Computed values

AgHgCdCl5 (C2/c) / r²SCAN+rVV10 / V_zz(Ag): 10.5 ×10²¹ V/m² / EFG asymmetry parameter η at the Ag site: 0.95 / V_zz(Cd): -7.43 ×10²¹ V/m² / EFG asymmetry parameter η at the Cd site: 0.14
Ag4Zn2Ga5 (C2/m) / r2SCAN / silver 4d occupation number per atom: 9.8 / mean energy of the filled silver 4d states measured from the Fermi level: -5.35 eV / zinc 3d occupation number per atom: 10 / mean energy of the filled zinc 3d states measured from the Fermi level: -7.75 eV / gallium 4s occupation number per atom: 1.3 / mean energy of the filled gallium 4s states measured from the Fermi level: -5.88 eV
calcium indium oxide Ca3InO (No. 221) / r2SCAN / E_form: -1.57 eV atom⁻¹
intermetallic BaSrGa3 (No. 63) / r2SCAN / Ba 5d projected DOS at the Fermi level (states/eV per Ba atom): 0.71 / Sr 4d projected DOS at the Fermi level (states/eV per Sr atom): 0.54 / Ga 4s projected DOS at the Fermi level (states/eV per Ga atom): 0.009 / Ga 4p projected DOS at the Fermi level (states/eV per Ga atom): 0.67
rubidium thallium manganese chloride RbTl2MnCl6 (No. 14) / r²SCAN+U+rVV10 / average spin moment m_s per Mn site including the moments it induces: 4 μB
potassium sodium gadolinium bromide KNa2GdBr6 (No. 146) / r²SCAN+rVV10 / centre of gravity of the occupied Br 4p states with respect to the top of the valence band: -0.96 eV
V3CrCo12 (P4/mmm) / r2SCAN / average Bader volume per V atom: 9.0 Å³ / average Bader volume per Cr atom: 9.6 Å³ / average Bader volume per Co atom: 11.4 Å³
intermetallic Fe2Rh5Cu (No. 139) / r2SCAN / imaginary part of the interband dielectric function at 3 eV: 15 / imaginary part of the interband dielectric function at 5 eV: 5.5
intermetallic Y5SnBi4 (No. 87) / r²SCAN+rVV10 / V_zz(Sn): 2.29 ×10²¹ V/m² / EFG asymmetry parameter η at the Sn site: 0.00 / V_zz(Bi): 1.96 ×10²¹ V/m² / EFG asymmetry parameter η at the Bi site: 0.06 / modulus of the bismuth nuclear quadrupole coupling e²Qq/h: 20.0 MHz / highest NQR transition frequency for Bi: 3.34 MHz
intermetallic TiCo4Al3 (No. 139) / r2SCAN / DOS at the Fermi level: 0.25 per eV per atom
intermetallic CoRh6Pt5 (No. 71) / r2SCAN / DOS at the Fermi level: 1.19 per eV per atom
Cs3O3Sb (No. 198) / r²SCAN+rVV10 / average Bader charge of Cs: 0.81 e / average Bader charge of Sb: 1.61 e / average Bader charge of O: -1.35 e
zinc manganese oxide ZnMnO2 (No. 33) / r²SCAN+U / computed VBM–CBM gap: 1.21 eV
C11H16Cl2HgN4 (No. 2) / r²SCAN+rVV10 / VB1–VB2 splitting: 0.00 eV
GeHU (No. 63) / r2SCAN / modulus of the hydrogen nuclear quadrupole coupling e²Qq/h: 0.011 MHz / highest NQR transition frequency for H: 0.008 MHz
Gd2SiCl2 (P-3m1) / HSE06 / computed min. direct gap: 0.32 eV
radium strontium oxide RaSr5O6 (No. 12) / r2SCAN / E_form: -2.87 eV atom⁻¹
intermetallic La2Cu3Ga4Al (No. 115) / r2SCAN / La 5d projected DOS at the Fermi level (states/eV per La atom): 0.74 / La 4f projected DOS at the Fermi level (states/eV per La atom): 0.074 / Cu 3d projected DOS at the Fermi level (states/eV per Cu atom): 0.12 / Ga 4s projected DOS at the Fermi level (states/eV per Ga atom): 0.030 / Ga 4p projected DOS at the Fermi level (states/eV per Ga atom): 0.35 / Al 3p projected DOS at the Fermi level (states/eV per Al atom): 0.16
francium copper protactinium selenide FrCuPaSe3 (No. 63) / r²SCAN+rVV10 shifted to the HSE06 gap / refractive index along the a axis at 589 nm: 2.53 / n_b(589 nm): 2.28 / index of refraction for c-polarized light (589 nm): 2.57
niobium gallium carbide Nb4GaC2 (No. 63) / r2SCAN / average Bader charge of Nb: 1.22 e / average Bader charge of Ga: -1.10 e / average Bader charge of C: -1.89 e
RbLi6NpO6 (R-3m) / r²SCAN+U / modulus of the lithium nuclear quadrupole coupling e²Qq/h: 0.220 MHz / highest NQR transition frequency for Li: 0.111 MHz / V_zz(O): 1.14 ×10²¹ V/m² / EFG asymmetry parameter η at the O site: 0.42 / modulus of the oxygen nuclear quadrupole coupling e²Qq/h: 0.704 MHz / highest NQR transition frequency for O: 0.205 MHz
Ba2Pd4In3Sn (P-4m2) / r2SCAN / DOS at the Fermi level: 0.51 per eV per atom
intermetallic Mg2IrAg (No. 123) / r2SCAN / Ir 5d projected DOS at the Fermi level (states/eV per Ir atom): 0.39 / Ag 4d projected DOS at the Fermi level (states/eV per Ag atom): 0.041
Na2Cu2MnTe4 (C2/m) / r2SCAN / V_zz(Na): 0.25 ×10²¹ V/m² / EFG asymmetry parameter η at the Na site: 0.71 / modulus of the sodium nuclear quadrupole coupling e²Qq/h: 0.618 MHz / highest NQR transition frequency for Na: 0.334 MHz / V_zz(Cu): 1.83 ×10²¹ V/m² / EFG asymmetry parameter η at the Cu site: 0.82